According to r2SCAN+rVV10//rev-vdW-DF2, the reaction Ru(cyclo[CCHCHCHCHCH])(chd)* → Ru(chd)* + cyclo[CCHCHCHCHCH]* on Ru(0001) precovered with 7.5 CO per nm² (1.59 nm² cell, chd: 1,3-cyclohexadiene) (remark: this method puts whole depositions too far uphill) has a reaction energy (each species adsorbed separately) of 0.16 eV.
According to ωB97M-V//r2SCAN+rVV10, the reaction Si-H* + Ge2H6 → Si-GeH3* + GeH4 on H/Si(100)-(2×1) at one H per dimer atom (A = 1.18 nm² per cell) (remark: not checked against measurements) has a reaction energy (from the separated reactants to the separated products, with the product in its lowest form found) of -0.16 eV.
According to r2SCAN+rVV10//rev-vdW-DF2, the Rh(211)-mediated conversion of the BOC(CH3)(CHC(CH3)(O)) adsorbate to acetylacetonate and B adspecies (acac: acetylacetonate) (remark: not checked against measurements; the slab's lower magnetic state isn't used) has a reaction energy (each species adsorbed separately) of 0.37 eV.
According to optB88-vdW//r2SCAN+rVV10, the reaction O-H* + Mo(NMe2)4 → O-Mo(NMe2)3* + HNMe2 (Mo(NMe2)4 = tetrakis(dimethylamido)molybdenum) on SiOCH, modeled as methylated amorphous SiO2 with 2.8 Si-CH3 and 1.4 OH per nm² (A = 1.45 nm² per cell) (remark: not checked against measurements; its electronic state is in doubt; one patch of a glass that a learned potential made; the slab may have a lower form) has a reaction energy (from the separated reactants to the adsorbed products) of -1.49 eV and a desorption energy of the gaseous product of 0.59 eV.
At the RPBE//rev-vdW-DF2 level, the reaction of adsorbed AlI with adsorbed H to give adsorbed Al and adsorbed HI on the Al/Rh-terminated (110) surface of RhAl (remark: this method puts whole depositions too far uphill) shows a reaction energy (each species adsorbed separately) of 2.15 eV.
According to r2SCAN+rVV10//rev-vdW-DF2, the surface reaction Al(CH3)ClI_ads → Al(CH3)I_ads + Cl_ads on Al3Sc(111), Al/Sc termination (remark: this method puts whole depositions too far uphill) has a reaction energy (each species adsorbed separately) of 0.00 eV.
According to rev-vdW-DF2, the reaction Ir(MeCp)* + H* → Ir* + MeCpH* on Ir(111) (MeCpH: 1-methylcyclopentadiene) (remark: this method puts whole depositions too far uphill) has a reaction energy (each species adsorbed separately) of 1.05 eV.
According to rev-vdW-DF2, SiH3F(ads) → SiH3(ads) + F(ads) on Si-terminated tetragonal WSi2(112) (remark: not checked against measurements) has a reaction energy (each species adsorbed separately) of -1.21 eV.